Compound, Case, Method, Remark, "Initial-state Si 2p binding energy shift due to the defect, for a single atom 0.0 Å from the defect centre [eV]", Defect-induced initial-state Si 2p binding-energy shift for one atom 2.3 Å from the defect center (lower-valued of 2 site types at that distance) [eV], "Defect-induced Si 2p core-level binding energy shift (initial-state approximation, single atom at 2.3 Å from the defect centre, higher-valued of 2 groups there) [eV]", "Initial-state Si 2p binding energy shift due to the defect, for a single atom 2.4 Å from the defect centre [eV]", "Defect-induced ΔE_B(O 1s) (initial state, averaged over 3 atoms 3.3 Å from the defect center) [eV]", "Initial-state Si 2p binding energy shift due to the defect, for a single atom 3.3 Å from the defect centre [eV]"
SiO2/Si(001) (model 2), "Si dangling bond (backed by three Si, a model of the Pb1 centre) (charge +1; 1.4 Å into the Si from the interface; nearest its centre are Si at 0.0 Å, Si at 2.3 Å and Si at 2.3 Å) in a stack", PBEsol on HSE06 geometries, atoms' shifts narrowly missed their lab check; one small model of the interface, 1.36, 0.55, 0.66, 0.50, 0.42, 0.58